Calculated properties

Compound	Case	Functional	Remark	Equilibrium defect charge state for EF at the orthorhombic Hf₀.₅Zr₀.₅O₂ VBM [e]	Favoured charge state with the Fermi level at the conduction band edge of orthorhombic Hf₀.₅Zr₀.₅O₂ [e]
V_O–Cl complex near the o-Hf₀.₅Zr₀.₅O₂(100)/a-Al₂O₃ interface	at a depth of 0.0 Å in amorphous Al₂O₃ from interface 1	HISS	one site in one model; shallow levels aren't counted	3	-2
Zr_Si near the o-Hf₀.₅Zr₀.₅O₂(100)/a-SiO₂ interface	a-SiO₂ side, 1.5 Å from interface 1, site with 4 O nearest neighbors	HSE06	one site in one model; shallow levels aren't counted	0.00	-1